Simulation summary

Compound  Space group  System  Theory  Remark  Result
BAs (F-43m) with Zn on 3.12% of the B sites (1.1×10²¹ cm⁻³)  -  periodic array of neutral dopants, at the undoped r2SCAN lattice, no spin-orbit coupling  r²SCAN  the same calculation in HSE06 missed its lab check  rigid-band optical mass of the undoped host at the same hole density 0.347 m₀; rigid-band unscreened plasma energy of the pristine host at equal hole density 2.13 eV
monoclinic O2Zr  P2_1/c, No. 14  Hf–O complex (Hf(Zr)–O(i)), charge -1, spin 1/2, about C1 symmetry, nucleus: O with 2 O at 2.04 to 2.33 Å and 3 Zr at 2.11 to 2.35 Å, part of the defect and with the most spin  DD-PBE0 on HSE06 geometries  this charge is never the stable one  isotropic ¹⁷O HFCC -51.5 MHz; anisotropic ¹⁷O hyperfine coupling constant b (A∥ = a + 2b) -95.7 MHz; quadrupolar coupling constant χ of oxygen-17 -8.46 MHz; net spin within the atom's Voronoi cell 0.592 electrons
β-Si3N4(0001) with 6.0 NH2 and 6.0 NH per nm²  -  C atom (in a molecule with no bond to the surface; bonded to 2 O and C) of intact adsorbed EtCOOH, coverage 0.67 per nm²  r2SCAN on r2SCAN+rVV10 geometries  less sure, as electrons probably drifted into a level that the hole pulls down  Bader charge of C with the core hole (hole charge included) 0.48 e; adsorbate's uptake of Bader electrons in response to core ionisation (overstates the charge transfer) 0.15
diffusion of the interstitial C along the (101)[010] symmetric tilt grain boundary in θ-CuAl2  -  -  r²SCAN  not checked against measurements; a lower structure of the clean boundary exists  migration barrier along [010] 2.01 eV; migration barrier along [-101] 2.01 eV; minimum migration barrier over directions, relative to the bulk value 1.16 eV; migration barrier in the easiest direction minus the bulk's, plus the segregation energy 0.52 eV
amorphous InGaZnO4 quenched at 3 K/ps  -  O atom (bonded to 1 In and 3 Zn; 3.62 Å from the defect) at an O vacancy holding two H (charge 0; as two H on metals; the missing O was bonded to 2 In and 2 Zn; nearest metals In at 2.0 Å, Zn at 2.0 Å, Zn at 2.2 Å, In at 2.7 Å and Ga at 3.3 Å)  LAK on r2SCAN geometries  such values missed their lab check; a learned potential made the glass  ¹⁷O quadrupole coupling C_Q (eQV_zz/h) 1.12 MHz
monoclinic Ga2O3  -  Ca–Ga complex (Ca(Ga)–Ga(i)), charge +1, spin 1/2, on the Ga site with 6 O at a mean 2.00 Å, about C1 symmetry, nucleus: Ga with 4 O at 1.82 to 2.12 Å and 1 Ga at 2.47 Å, part of the defect and with the most spin  HSE06  this charge is never the stable one; the isotropic part lacks core polarization  principal value of A(⁶⁹Ga) closest to zero 2061 MHz; middle principal value of A(⁶⁹Ga) by magnitude 2064 MHz; largest-magnitude principal value of the ⁶⁹Ga hyperfine tensor 2283 MHz
α-Al2O3  R-3c, No. 167  Si–Y complex (Si(Al)–Y(Al)), charge 0, spin 1/2, about C3 symmetry, nucleus: Y with 6 O at 2.14 to 2.17 Å, part of the defect, 2.78 Å from the atom with the most spin  HSE06  this charge is never the stable one; the isotropic part lacks core polarization  isotropic HFCC of ⁸⁹Y -2.79 MHz; Y-89 axial HFCC b (A∥ = a_iso + 2b) -1.33 MHz
(101) surface of α-cristobalite SiO2 with 4.9 Q³ silanols/nm²  -  band of the Si-O stretch of OH bonded to Si (mixed with the bend of OH bonded to Si; motion of the slab's own bonds; the lower in wavenumber of 2 such; one mode per cell) at the reacting site before the step Ga-O-H* + HfCl4 → Ga-O-HfCl3* + HCl (earlier: GaMe3 binds at O-H and loses Me as CH4, then H2O replaces the grafted group's Me with OH, releasing CH4 (twice)), simulation cell of 1.6 nm²  PBEsol  another conformer than in r2SCAN+rVV10  mean bond distance of the stretching bonds 1.641 Å